DFT results

When SnHfRh₂ (space group I4/mmm) is calculated with r2SCAN, the volumetric mass density is 12.44 g/cc, the E_hull (compound itself excluded from the hull) is 30 meV atom⁻¹, the atomization energy per atom is 5.94 eV atom⁻¹ and the DOS at E_F is 0.54 per eV per atom.

When Ba2ZnO3 (space group C2/c) is calculated with r2SCAN, the total magnetic moment per atom is 0.00 μB per atom.

We ran HSE06 on Rh₃BiO₆ (space group C2/m) and found that its computed smallest direct gap is 2.51 eV.

We ran PBEsol on Ti₅Te₈ (space group R3) and found that its G is 32 GPa and its Young's modulus E is 79 GPa.

We ran r2SCAN on Mg₄GeS₂ (space group Fd3̄m) and found that its computed VBM–CBM gap is 1.51 eV.

When CsIr4GaAl2Ge (space group P4/nmm) is calculated with r2SCAN+rVV10, the bulk modulus B is 63 GPa.

When the (20-21) surface of InZr3N2 (space group P63/mmc) is calculated with r2SCAN, the γ_surf is 1.62 J m⁻².

We ran r2SCAN+rVV10 on In₇MgRb₂ (space group P4̄m2) and found that its formation enthalpy is -0.21 eV atom⁻¹.